| Crystal | Space group | Case | Functional | Wire-grid extinction ratio at 193 nm [dB] | Wire-grid transmittance at 193 nm [%] |
|---|---|---|---|---|---|
| BiCdO2Br | Pnma | - | Meep, on r2SCAN with the gap of HSE06 | 34.8 | 25 |
| InSb₃O₆ | C2 | gap: G0W0, wavelength: 193, period: 100, width: 30, height: 150 | Meep, on r2SCAN+rVV10 with the gap of G0W0@r2SCAN | 39.4 | 26 |